Computed values

ωB97M-V/C-PCM//B3LYP-D4 run on aqueous peracetic acid with HF oxidizing the Ge-Ge bond of the germanium model cluster GeH(GeH3)(OH)-GeH3, 1 mol dm⁻³ preassociated etchant, 3 further water molecules treated explicitly, oxidation in more than one elementary step (remark: this method missed its lab check; the vibrations don't confirm a saddle) finished: ΔG at 25 °C from the separated reactants to the first transition state (Ge–O bond formation with hydrogen transfer) = 58.5 kJ mol⁻¹
LC-ωPBE-D3(BJ)/SMD//B3LYP-D4 run on the aqueous cleavage of the Ge-O bond of GeH(SiH3)2-OH (a cluster model of SiGe) by HF2⁻, 3 further explicit waters, etchant at 1 mol/L, associative path (remark: this method missed its lab check; no saddle was found, so a constrained structure stands in for it) finished: relative Gibbs energy of TS1 (Ge-F formation, 25 °C, separated reactants taken as zero) = 44.5 kJ mol⁻¹, Gibbs free energy change from the isolated reactants to transition state 3 (germanium–oxygen bond scission) at 25 °C = 28.8 kJ mol⁻¹